Formula & Symmetry & Case & Theory & Remark & Result \\
\hline
YScGe2 & Amm2 & - & HSE06 & - & mean density of states in a window of roughly ±0.2 eV centred on E_F 0.402 states/eV per atom; mean Fermi speed 5.762 10⁵ m/s \\
SrLaPdIn & F-43m & - & PBEsol & - & mean density of states in a window of roughly ±0.2 eV centred on E_F 0.766 states/eV per atom; mean Fermi speed 3.937 10⁵ m/s; G_VRH 5.95 GPa; polycrystalline Young's modulus (Hill) 17.20 GPa; C11 59.21 GPa; C12 48.45 GPa \\
WP2 & Cmc21 & +4.5% shear strain between [010] and [100] & r2SCAN-L & - & mean density of states in a window of roughly ±0.2 eV centred on E_F 0.179 states/eV per atom \\
MnFeNiGa & F-43m & pressure: 5 GPa & SCAN & - & mean density of states in a window of roughly ±0.2 eV centred on E_F 0.516 states/eV per atom; mean Fermi speed 2.258 10⁵ m/s; spin polarization around the Fermi energy 73.15 %; highest spin magnetic moment among all atomic sites 3.095 μ_B \\
CrGa & P213 & - & r²SCAN & not the ground state; doubtful & mean density of states in a window of roughly ±0.2 eV centred on E_F 0.910 states/eV per atom \\
Hf3TaN4 & P4/mmm & on the lattice of Hf3ZrN4 & mBEEF & - & mean density of states in a window of roughly ±0.2 eV centred on E_F 0.291 states/eV per atom \\
TaVSi & Imma & - & PBEsol & - & mean density of states in a window of roughly ±0.2 eV centred on E_F 0.690 states/eV per atom; G_VRH 109.0 GPa; polycrystalline Young's modulus (Hill) 280.9 GPa; Drude plasma energy ħω_p averaged over directions 3.291 eV; (ρλ)_avg over directions 14.63 10⁻¹⁶ Ω m²; VRH Poisson's ratio 0.288 \\
HfAgNiAl & P63mc & on the lattice of HfPdNiAl & AM05 & - & mean density of states in a window of roughly ±0.2 eV centred on E_F 0.577 states/eV per atom \\